DFT results

Crystal & Space group & Case & Method & ħω_p (Drude) [eV] \\
\hline
MoKO$_{3}$ & Pm-3m, #221 & wavelength: 1064, thickness: 10 & r²SCAN, from the optical spectrum & 5.08 \\